formula	case	functional	remark	result
Σ9 (114)[1-10] symmetric tilt grain boundary in bcc Mo	cutoff 520 eV, 36-site bicrystal, shortest transverse dimension 4.5 Å, GBs spaced 14 Å, strained in tension along the normal at 0 K with transverse lattice vectors frozen	r2SCAN	-	mean lateral stress (at the highest normal stress, tension positive) 14.5 GPa; shear stress on the boundary plane (at the highest normal stress) 0.0 GPa
Zr substituting for Al at the Σ9 (221)[1-10] symmetric tilt grain boundary in CsCl-type NiAl	one Zr atom per 0.25 nm² of boundary, pulled along its normal at 0 K with the lateral lattice held, 56-site bicrystal 4.0 Å across at its narrowest with boundaries 14 Å apart	r2SCAN	a lower structure of the boundary may exist; a rearranged structure's, as it gave way in part first, so it may depend much on the loading steps	mean lateral stress (at the highest normal stress, tension positive) 13.0 GPa; shear stress on the boundary plane (at the highest normal stress) 0.0 GPa
substitutional Te at the Σ5(310)[001] symmetric tilt grain boundary in fcc Cu	one Te atom per 0.20 nm² of GB area, tension normal to the GB at 0 K, lateral lattice parameters fixed, 40-site bicrystal, minimum width 3.6 Å, GB spacing 12 Å	r2SCAN	-	mean lateral stress (at the highest normal stress, tension positive) 7.0 GPa; shear stress on the boundary plane (at the highest normal stress) 0.0 GPa
perfect crystal of fcc Rh	pulled normal to (111) at 0 K with the lateral lattice held and no shear, in its smallest cell, which allows no slip	r2SCAN	a magnetic state lies lower at the highest stress	mean lateral stress (at the highest normal stress, tension positive) 15.8 GPa
Pb substituting for Al at the Σ5 (210)[001] symmetric tilt grain boundary in fcc Al	one Pb atom per 0.18 nm² of boundary, pulled along its normal at 0 K with the lateral lattice held, 32-site bicrystal 4.0 Å across at its narrowest with boundaries 15 Å apart	r2SCAN	-	mean lateral stress (at the highest normal stress, tension positive) 2.9 GPa; shear stress on the boundary plane (at the highest normal stress) 0.0 GPa
the Σ3 (111)[1-10] symmetric tilt grain boundary in bcc W	pulled along its normal at 0 K with the lateral lattice held, 30-site bicrystal 4.5 Å across at its narrowest with boundaries 14 Å apart, 520 eV cutoff	r2SCAN	-	mean lateral stress (at the highest normal stress, tension positive) 30.1 GPa; shear stress on the boundary plane (at the highest normal stress) 0.0 GPa